DFT results

Task: estimate the DFT-r2SCAN result for SrMg2AuSn [I4mm].
Answer: average volume per atom 25.7 Å³ per atom

Measurements on Ag3AsS3 (R3c) find a bulk modulus of 36.8 GPa (proustite, single crystal, 298 K, adiabatic).
Task: estimate the DFT-r2SCAN result for proustite (silver orthothioarsenite).
Answer: pressure coefficient of the band gap dE_g/dP -86.9 meV/GPa, computed change in band gap per unit volumetric strain 2.61 eV, computed direct band gap deformation potential ∂Eg,dir/∂ln V 0.80 eV and bulk modulus under hydrostatic loading 30.0 GPa